DFT results

* Ba₂PdZn₆Al in #166: DFT (r2SCAN) reflectance (450 nm) 58 %, reflectance (550 nm) 61 %, reflectance (633 nm) 60 %, reflectance (650 nm) 62 %
* Cd₂(SeO₄)(OH)₂ in #15: DFT (r2SCAN) energy above hull 0.0 meV/atom, cohesive energy 3.50 eV/atom, density 4.85 g/cm³
* AgSn₅ in #65: DFT (r2SCAN) formation energy 0.2 eV per atom
* La4Ag3Au in P4/mmm: DFT (r2SCAN) reflectance (450 nm) 46 %, reflectance (550 nm) 59 %, reflectance (633 nm) 51 %, reflectance (650 nm) 52 %
* Zr₃NbZn₂ in #65: DFT (r2SCAN) volume 19 Å³ per atom
* Hf₂Ni₂Cu in #127: DFT (r2SCAN) interband ε2 (0.5 eV) 82, interband ε2 (0.75 eV) 59, interband ε2 (1 eV) 28, interband ε2 (1.25 eV) 21, interband ε2 (1.5 eV) 17, interband ε2 (2 eV) 22
* KInZrF₆ in #163: DFT (r2SCAN) field gradient Vzz (F) 2.48 ×10²¹ V/m², field gradient's asymmetry (F) 0.39
* Sr₂MgZn₂Sn₂(PO₄)₄ in #1: DFT (r2SCAN) distance to the next valence band 1.35 eV
* Sr₂OsN₂ in #12: hybrid DFT (HSE06) computed least direct gap 0.39 eV, computed band gap with spin-orbit coupling 0.23 eV, computed least direct gap with spin-orbit coupling 0.42 eV
* Y₂NiGe₆ in #65: DFT (r2SCAN) width of hyperbolic range 0.00 eV, mean interband ε2 from 800 to 2500 nm 31
* SrTe₂ in #140: r²SCAN+rVV10 bulk over shear modulus 1.63, longitudinal sound speed 3.49 km/s, transverse sound speed 2.03 km/s, mean sound speed 2.25 km/s, Debye temperature 206 K, minimum lattice thermal conductivity 0.40 W/(m K)
* La3Cr2AmV2O12 in P2: r²SCAN+U mean Bader basin volume (La) 17.4 Å³, mean Bader basin volume (Cr) 7.2 Å³, mean Bader basin volume (Am) 17.2 Å³, mean Bader basin volume (V) 7.3 Å³, mean Bader basin volume (O) 11.5 Å³
* Y₄InGe₃ in #25: DFT (r2SCAN) formation energy -0.9 eV per atom
* Ta₂Cr₄C₃As₃ in #15: DFT (r2SCAN) largest spin moment within a sphere 2.21 μB, best other order less best altermagnet -35 meV per magnetic atom
* Fe₂RhIr in #123: DFT (r2SCAN) mean Bader charge (Fe) 0.78 e, mean Bader charge (Rh) -0.59 e, mean Bader charge (Ir) -0.97 e
* KLi₂OsBr₈ in #2: r²SCAN+rVV10 shifted to the HSE06 gap refractive index at 589 nm (at 34° from a) 1.20, refractive index at 589 nm (at 52° from c) 1.68, refractive index at 589 nm (at 22° from b) 2.07
* ScPd2Ga in P63/mmc: DFT (r2SCAN) electrons per atom (filled shells, Ga 4p) 2.3, band centre from the Fermi level (filled shells, Ga 4p) -3.12 eV
* Cs2CuHgBr5 in Cmc21: r²SCAN+rVV10 field gradient Vzz (Cu) -2.83 ×10²¹ V/m², field gradient's asymmetry (Cu) 0.88, quadrupole coupling size (Cu) 15.0 MHz, highest NQR line (Cu) 8.44 MHz
* filled skutterudite CePt₄Ge₁₂: DFT (r2SCAN) states at the Fermi level 0.60 per eV per atom
* K₂CeCuCl₈ in #2: r²SCAN+U+rVV10 field gradient Vzz (K) 0.94 ×10²¹ V/m², field gradient's asymmetry (K) 0.41, quadrupole coupling size (K) 1.37 MHz, highest NQR line (K) 0.704 MHz, field gradient Vzz (Cu) -12.3 ×10²¹ V/m², field gradient's asymmetry (Cu) 0.03
* NiMnTe₄ in #10: r²SCAN+rVV10 volume 24 Å³ per atom
* SrCa₂Sc₆O₁₂ in #147: DFT (r2SCAN) field gradient Vzz (Sr) 21.1 ×10²¹ V/m², field gradient's asymmetry (Sr) 0.00, quadrupole coupling size (Sr) 155 MHz, highest NQR line (Sr) 25.9 MHz, field gradient Vzz (Ca) -3.83 ×10²¹ V/m², field gradient's asymmetry (Ca) 0.00
* LiCuPdF6 in P42nm: hybrid DFT (HSE06) computed band gap 0.0 eV
* Fe₃NiP₈ in #10: hybrid DFT (HSE06) computed band gap 0.0 eV